DFT results

* In6Sc5 in Immm: r2SCAN meta-GGA Sc 3d PDOS per atom integrated over occupied states 1.9, scandium 3d band centre (filled states only, Fermi level at zero) -1.59 eV, In 5s PDOS per atom integrated over occupied states 1.2, indium 5s band centre (filled states only, Fermi level at zero) -5.87 eV, In 5p PDOS per atom integrated over occupied states 2.3, indium 5p band centre (filled states only, Fermi level at zero) -2.52 eV
* CaLaO4 in Cm: GW (G₀W₀@HSE06) computed VBM–CBM gap 3.07 eV